Computed values

## V$_{2}$MoSe$_{4}$S$_{2}$ (No. 156)
r2SCAN+rVV10 results
magnetic moment per atom: 0.00 μB/atom

## Y$_{4}$BSe$_{2}$S (No. 119)
r2SCAN results
ρλ along the worst axis: 34.9 ×10⁻¹⁶ Ω m²

## barium platinum tin silicide (BaPtSn$_{2}$Si) (No. 107)
r2SCAN results
number of electrons in occupied 5p states per Ba atom: 6.0
occupied Ba 5p band center relative to the Fermi level: -13.62 eV
number of electrons in occupied 5d states per Pt atom: 9.1
occupied Pt 5d band center relative to the Fermi level: -3.75 eV
number of electrons in occupied 5s states per Sn atom: 1.6
occupied Sn 5s band center relative to the Fermi level: -7.21 eV

## thallium calcium bismuth chloride (TlCa$_{2}$BiCl$_{8}$) (No. 10)
r2SCAN+rVV10 results
V/N: 29.7 Å³ per atom

## Zr-Zn compound ZrZn$_{4}$ (No. 225)
r2SCAN results
perceptual lightness L*: 78
CIELAB a*: 0.00
CIELAB b*: 4
C*$_{ab}$: 4

## Y$_{8}$GaP$_{3}$Se$_{4}$ (No. 166)
r2SCAN results
mean interband ε″ (800–2500 nm): 11

## Nb2CrRh (P4/mmm)
r2SCAN results
position of the reflectivity dip: 430 nm
reflectance at the local minimum of the reflection spectrum: 54 %

## barium manganese gold antimonide (Ba$_{2}$MnAu$_{3}$Sb$_{4}$) (No. 115)
r2SCAN+rVV10 results
Ba 5d PDOS at E$_{F}$ (states/eV/Ba atom): 0.089
Mn 3d PDOS at E$_{F}$ (states/eV/Mn atom): 0.086
Au 5d PDOS at E$_{F}$ (states/eV/Au atom): 0.048
Sb 5s PDOS at E$_{F}$ (states/eV/Sb atom): 0.023
Sb 5p PDOS at E$_{F}$ (states/eV/Sb atom): 0.18

## Ca3In2Sb4 (Pnnm)
r2SCAN+rVV10 results
DOS effective mass m$_{d}$* of the conduction band: 0.65 mₑ
effective density of states in the conduction band at 300 K: 1.3e+19 cm⁻³
CB1–CB2 separation: 0.02 eV
hole effective mass m$_{h}$*: 0.21 mₑ
valence band DOS mass: 0.24 mₑ
effective density of states in the valence band at 300 K: 3e+18 cm⁻³

## calcium hafnium iridium germanide (Ca$_{2}$HfIr$_{4}$Ge$_{3}$) (No. 115)
r2SCAN results
number of electrons in occupied 4p states per Ge atom: 3.0
occupied Ge 4p band center relative to the Fermi level: -4.09 eV

## chromium tin selenide (CrSnSe$_{4}$) (No. 12)
r2SCAN+rVV10 results
number of electrons in occupied 3d states per Cr atom: 4.8
occupied Cr 3d band center relative to the Fermi level: -1.83 eV
number of electrons in occupied 5s states per Sn atom: 1.3
occupied Sn 5s band center relative to the Fermi level: -7.55 eV
number of electrons in occupied 5p states per Sn atom: 2.1
number of electrons in occupied 4p states per Se atom: 4.4

## thallium strontium tantalum oxide (TlSr$_{2}$TaO$_{6}$) (No. 14)
r2SCAN shifted to the HSE06 gap results
long-wavelength limit of the optical refractive index n$_{∞}$: 2.08
electronic dielectric constant: 4.34
optical constant n at 589 nm: 2.14
birefringence in the long-wavelength limit: 0.009
Δn at 589 nm: 0.011
Abbe no.: 24

## Sc-Pt-Ag compound Sc$_{2}$Pt$_{9}$Ag (No. 123)
r2SCAN results
ρλ along the worst axis: 13.6 ×10⁻¹⁶ Ω m²

## Nb4ZnC2S (P-6m2)
r2SCAN results
ε$_{1}$ at 633 nm: -3.7
dielectric loss factor ε″ at 633 nm wavelength: 16

## yttrium ruthenium germanide (Y$_{3}$Ru$_{2}$Ge) (No. 123)
r2SCAN results
bulk modulus K: 104 GPa

## rubidium lithium beryllium telluride (RbLiBeTe$_{2}$) (No. 119)
r2SCAN+rVV10 results
ab-plane hole mass: 0.52 mₑ
hole effective mass along [001]: 27 mₑ

## thallium plutonium titanium sulfide (Tl$_{2}$Pu$_{2}$TiS$_{6}$) (No. 12)
r2SCAN+rVV10 results
ΔE$_{hull}$: 53 meV atom⁻¹
energy of cohesion: 4.70 eV per atom
density ρ: 6.53 g/cc
formation energy with SOC: -1.437 eV per atom

## ruthenium aluminum silicide (Ru$_{3}$Al$_{2}$Si$_{3}$) (No. 2)
r2SCAN results
elastic constant C$_{45}$: -0.3 GPa
elastic constant C$_{46}$: 7.5 GPa
elastic constant C$_{56}$: 5.0 GPa

## copper iron fluoride (CuFeF$_{6}$) (No. 225)
r2SCAN+U shifted to the HSE06 gap results
direct optical absorption onset E$_{onset}$ at 10 μm⁻¹: 3.17 eV
direct absorption coefficient at 589 nm: 0.00 per μm
maximum theoretical PV efficiency for a 0.5-micrometer-thick absorber (direct absorption only): 2.4 %

## zirconium cobalt silicide (Zr$_{2}$CoSi) (No. 38)
r2SCAN results
magnetic moment per atom: 0.00 μB/atom

## ZrRuPt2 (P4/mmm)
r2SCAN results
formation energy from the elements: -0.84 eV per atom

## Tl2ScInBr6 (R-3)
r2SCAN+rVV10 results
mean net atomic charge of Tl from Bader analysis: 0.72 e
mean net atomic charge of Sc from Bader analysis: 1.91 e
mean net atomic charge of In from Bader analysis: 0.76 e
mean net atomic charge of Br from Bader analysis: -0.69 e

## cesium rubidium indium bromide (Cs$_{3}$Rb$_{2}$InBr$_{6}$) (No. 12)
r2SCAN+rVV10 results
number of electrons in occupied 5p states per In atom: 0.8
number of electrons in occupied 4p states per Br atom: 5.7
barycentre of the filled part of the Br 4p band referenced to the valence band edge E$_{v}$: -1.68 eV

## La4Cu6MgS10 (P-1)
r2SCAN results
elastic constant C$_{44}$: 45.5 GPa
elastic constant C$_{55}$: 35.7 GPa
elastic constant C$_{66}$: 47.2 GPa
elastic constant C$_{14}$: 0.9 GPa
elastic constant C$_{15}$: 2.4 GPa
elastic constant C$_{16}$: -2.0 GPa

## Li2CuRuF8 (Cmmm)
r2SCAN+U results
number of electrons in occupied 3d states per Cu atom: 9.1
barycentre of the filled part of the Cu 3d band referenced to the valence band edge E$_{v}$: -3.62 eV
number of electrons in occupied 4d states per Ru atom: 5.6
barycentre of the filled part of the Ru 4d band referenced to the valence band edge E$_{v}$: -3.84 eV
number of electrons in occupied 2p states per F atom: 5.6
barycentre of the filled part of the F 2p band referenced to the valence band edge E$_{v}$: -4.38 eV

## sodium manganese antimonide (NaMnSb) (No. 129), antimony-121 Mössbauer spectra
r2SCAN results
Sb Mössbauer isomer shift with respect to InSb: 1.29 mm/s
quadrupolar coupling constant at the Sb nucleus: 0.97 mm/s
antimony electric field gradient (V$_{zz}$): -2.21 ×10²¹ V/m²
quadrupole asymmetry parameter for antimony: 0.00

## Ba2Ta2O7 (Cmcm)
r2SCAN results
Pugh's ductility index (B/G): 1.61
speed of sound (longitudinal): 5.09 km/s
transverse speed of sound: 2.97 km/s
Debye sound velocity v$_{D}$: 3.29 km/s
Debye temperature: 399 K
minimum lattice thermal conductivity κ$_{min}$: 1.0 W m⁻¹ K⁻¹

## Ba-Pt-Ag-In compound BaPtAgIn (No. 160)
r2SCAN results
minimum platinum–indium bond distance d$_{min}$: 2.74 Å
minimum silver–indium bond distance d$_{min}$: 2.84 Å
minimum barium–platinum bond distance d$_{min}$: 3.28 Å

## Sc$_{8}$C$_{3}$Se$_{2}$ (No. 12)
r2SCAN results
mean net atomic charge of Sc from Bader analysis: 1.40 e
mean net atomic charge of C from Bader analysis: -2.45 e
mean net atomic charge of Se from Bader analysis: -1.62 e

## Ce2Zn6Ge3 (P-62m)
r2SCAN results
mean net atomic charge of Ce from Bader analysis: 1.42 e
mean net atomic charge of Zn from Bader analysis: 0.03 e
mean net atomic charge of Ge from Bader analysis: -1.00 e

## C$_{32}$H$_{24}$Br$_{4}$N$_{8}$O$_{10}$Zn (No. 2)
r2SCAN+SOC results
spin-orbit-induced spin splitting in the valence band: 0.00 meV
k-linear spin-splitting coefficient of the valence band: 0.00 eV Å
CB spin splitting: 0.00 meV
k-linear conduction-band spin-splitting coefficient: 0.00 eV Å

## CsRbSiTeS$_{2}$ (No. 12)
r2SCAN+rVV10 results
hole effective mass along b: 0.81 mₑ
m$_{h}$* (16° from c*): 1.1 mₑ
valence-band hole effective mass at an angle of 16° to a: 2.3 mₑ